DFT results

nitrogen dangling bond with two Si neighbours and one Ga neighbour plus an added H atom, near the interface of Si$_3$N$_4$ grown on the polar faces of GaN, 1.4 Å inside the a-Si$_3$N$_4$ layer, measured from interface 1 with the Ga-face (0001) of GaN by r2SCAN (remark: one site in one model; shallow levels aren't counted; a lower structure may be missing; a form with H as a separate proton is probably lower) => defect charge q stable over the whole GaN bandgap 0.00 e